At the PET-MAD-S 1.6 (machine-learned potential) level, ordered Zr₀.₅Hf₀.₅O₂ (space group I-4m2) ((001)-plane biaxial strain: -1.5%) shows an atomic volume of 14.1 A^3/atom.